Simulation summary

## Pb₂ScAsO₆ (Imm2)
RPBE results
remark: doubtful
effective mass of electrons: 0.53 mₑ

## ReWS₃Se, 2D form
GGA-PBEsol results
remark: doubtful
E_vac − E_F: 4.09 eV

## Si₃As₄ (P6₃/m)
PET-OMat-S (machine-learned potential) results
G_VRH: 17.52 GPa
VRH Young's modulus: 46.96 GPa
C11: 68.67 GPa
C12: 42.47 GPa
C13: 36.55 GPa
C33: 72.61 GPa

## tantalum diarsenide (TaAs₂) (I4/mmm)
r²SCAN results
near-Fermi-level density of states (DOS, window half-width ≈ 0.2 eV): 0.435 states/eV per atom
Fermi-surface average of v_F: 9.156 10⁵ m/s

## TaNbP2 (Pm)
r²SCAN results
ΔH_f: -0.50 eV atom⁻¹

## Cd₅CuO₆ (P31m)
PBEsol+D3(BJ) results
max. atomic spin moment m_s: 0.553 μB

## Al₃InN₄ (Pm)
GGA-PBE results
ΔH_f: -0.97 eV atom⁻¹

## L12 InPt₃
RPBE results
remark: doubtful
near-Fermi-level density of states (DOS, window half-width ≈ 0.2 eV): 0.731 states/eV per atom

## Ni₂PdPt₃Co₂ (Pmm2), (100) biaxial strain, ε_∥ = -3%, ε_⊥ = 0
EAM (force field) results
strain-induced change in total energy: 34.64 meV atom⁻¹
mean in-plane stress σ_∥ (positive = tensile): -15.41 GPa

## Mg₃SeTe₂ (Imm2)
GGA-PBEsol results
effective mass of electrons: 0.18 mₑ

## Cd2TeSe (P4mm)
LDA results
theoretical band-gap energy: 0.00 eV

## hafnium diselenide (HfSe₂) (P6₃mc), in the unit cell of HfS₂
PBE+D3(BJ) results
near-Fermi-level density of states (DOS, window half-width ≈ 0.2 eV): 0.113 states/eV per atom
G_VRH: 36.38 GPa
VRH Young's modulus: 92.96 GPa
C11: 143.0 GPa
C12: 40.16 GPa
C13: 36.49 GPa

## TeMoO₆ (Amm2)
revTPSS results
theoretical band-gap energy: 0.00 eV

## AlGaNAs (P3m1)
LDA results
remark: doubtful: it includes the strain energy of another functional's geometry
ΔH_f: -0.41 eV atom⁻¹

## LuAP (LuAlO₃) (R3c)
GGA-PBEsol results
remark: doubtful: it includes the strain energy of another functional's geometry
ΔH_f: -3.31 eV atom⁻¹

## chromium(III) fluoride (CrF₃) (R3̄c), ferromagnetic (0001) planes stacked antiferromagnetically
rSCAN results
net magnetic moment μ: 0.00 μB/atom

## LiSbCr₂O₆ (Cmm2)
r²SCAN results
max. atomic spin moment m_s: 2.110 μB

## GeSi₂N₄ (Pm), ε_[001] = -0.8%, uniaxial
GGA-PBEsol results
cell length a: 7.765 angstrom
lattice constant b: 2.970 angstrom
unit cell dimension c: 7.704 angstrom
D_calc: 3.970 g cm⁻³
⟨d_NN⟩: 1.753 angstrom
shortest Ge–neighbor distance in the first coordination shell: 1.795 angstrom

## Si₄GeSn₃ (R3m), (0001) biaxial strain, ε_∥ = +1.6%, ε_⊥ = 0
r²SCAN results
near-Fermi-level density of states (DOS, window half-width ≈ 0.2 eV): 0.134 states/eV per atom

## ScGaO₃ (Cm), +1.8% [001]/[010] shear strain
GGA-PBEsol results
strain-induced change in total energy: 0.678 meV atom⁻¹
tangential stress: 1.075 GPa

## Cd₂RuSc (Fm3̄m), in the unit cell of ScRuGa₂
r²SCAN results
⟨d_NN⟩: 2.707 angstrom
⟨d_NN⟩ (Cd site, 8-fold coordination): 2.707 angstrom

## ReHfS₃Se (P3m1)
rev-vdW-DF2 results
near-Fermi-level density of states (DOS, window half-width ≈ 0.2 eV): 0.457 states/eV per atom

## TiSiC2 (P63mc)
r²SCAN results
ΔH_f: -0.28 eV atom⁻¹

## HgKAs₃O₆ (R3)
MACE-MPA-0 (machine-learned potential) results
remark: without LO-TO splitting
top zone-centre optical mode: 764 cm-1

## Ni₃Sb (Pm3̄m)
LDA results
lowest zone-centre optic mode frequency (negative when imaginary): 145.7 cm-1

## NiPtCoFe (Pmmm), +1.8% [001]/[010] shear strain
EAM (force field) results
strain-induced change in total energy: 1.030 meV atom⁻¹
tangential stress: 1.564 GPa

## BiTlOSe (C2/m)
GGA-PBE results
theoretical smallest direct gap: 0.505 eV

## PdPtFe₂ (Pmmm)
GGA-PBEsol results
average volume per atom: 13.3 Å³/atom

## lanthanum copper oxyselenide (LaCuOSe) (P4/nmm), (110) biaxial strain, ε_∥ = +2%, ε_⊥ = 0
GGA-PBE results
remark: doubtful
mean in-plane stress σ_∥ (positive = tensile): 2.903 GPa

## NbTaAgLiO₆ (R3), ε_[11̄00] = +1%, uniaxial
GGA-PBEsol results
strain-induced change in total energy: 0.483 meV atom⁻¹
uniaxial stress (+ tensile, − compressive): 1.508 GPa

## HgPt₅P (P4/mmm), (001) biaxial strain, ε = +1.2%
SevenNet-l3i5 (machine-learned potential) results
strain-induced change in total energy: 3.699 meV atom⁻¹
mean in-plane stress σ_∥ (positive = tensile): 2.956 GPa

## ZrZn3 (I4/mmm)
r²SCAN results
D_calc: 7.332 g cm⁻³
⟨d_NN⟩: 2.753 angstrom
cell length a: 4.165 angstrom
unit cell dimension c: 15.01 angstrom
⟨d_NN⟩ (Zn site, 12-fold coordination): 2.852 angstrom